Computed values

With transition-state theory on r2SCAN+rVV10 (no better than guessing on published processes), we obtain for the initial uptake of HfCl4 with no inhibitor on Si(110) capped with one H on every top Si atom, compared with amorphous SiO2 at 4.1 OH per nm² (P_prec = 10 Pa) (remark: this method missed its lab check on sticking probabilities; first steps on ideal surfaces, not a film's selectivity; one patch of a glass that a learned potential made; the limits are for a further step that takes 1 s or no time; the slab has a lower form; this approach missed its lab check on selectivity) a lower-bound estimate of lg[R(H-terminated Si(110))/R(SiO2)], T = 150 °C of -26.1, a lower-bound estimate of lg[R(H-terminated Si(110))/R(SiO2)], T = 250 °C of -21.9, a lower-bound estimate of lg[R(H-terminated Si(110))/R(SiO2)], T = 350 °C of -19.0, an upper bound of lg(r(H:Si(110))/r(SiO2)) at T = 150 °C of -17.4, an upper bound of lg(r(H:Si(110))/r(SiO2)) at T = 250 °C of -14.9 and an upper bound of lg(r(H:Si(110))/r(SiO2)) at T = 350 °C of -13.1.